Calculated properties

In-vacancy defect close to the Al2O3-on-In0.5Ga0.5As(001) interface (In0.5Ga0.5As termination: As), 8.4 Å into the In0.5Ga0.5As from interface 2, the lower As-terminated (001) face of In0.5Ga0.5As against Al2O3, at a site bonded to 4 As, Fermi level at the VBM of In0.5Ga0.5As, against tetragonal In / HISS (remark: one site in one model; a hybrid's energy for a metal is a doubtful reference; not checked against measurements) / formation energy (charge -2) 4.98 eV / formation energy (charge -3) 5.78 eV